[r²SCAN+rVV10] Cl9K2O2Pr4 in #11: magnitude of the O quadrupole coupling constant = 0.718 MHz, highest ν_NQR(O) = 0.205 MHz
[r²SCAN+rVV10] KNa3Se6Zr2 in #12: magnitude of the Zr quadrupole coupling constant = 5.34 MHz, highest ν_NQR(Zr) = 1.60 MHz
[r2SCAN] Cu2PtGa in Pmmn: magnitude of the Ga quadrupole coupling constant = 12.5 MHz, highest ν_NQR(Ga) = 6.26 MHz
[r2SCAN] barium ytterbium niobate in #225: magnitude of the Nb quadrupole coupling constant = 2.27 MHz, highest ν_NQR(Nb) = 0.379 MHz, electric field gradient Vzz at O = -0.63 ×10²¹ V/m², EFG asymmetry (O) = 0.38, magnitude of the O quadrupole coupling constant = 0.389 MHz, highest ν_NQR(O) = 0.114 MHz
[r²SCAN+rVV10] CsI11Nb6 in #182: magnitude of the Nb quadrupole coupling constant = 75.6 MHz, highest ν_NQR(Nb) = 12.4 MHz
[r2SCAN] Al4TaV2 in #139: magnitude of the V quadrupole coupling constant = 6.68 MHz, highest ν_NQR(V) = 1.43 MHz, electric field gradient Vzz at Al = -2.12 ×10²¹ V/m², EFG asymmetry (Al) = 0.20, magnitude of the Al quadrupole coupling constant = 7.52 MHz, highest ν_NQR(Al) = 2.24 MHz
[r2SCAN] Ba3MgO9Ru2 in #164: magnitude of the Ru quadrupole coupling constant = 6.90 MHz, highest ν_NQR(Ru) = 2.07 MHz
[r²SCAN+rVV10] CsCuPbS2 in #13: magnitude of the S quadrupole coupling constant = 6.78 MHz, highest ν_NQR(S) = 3.47 MHz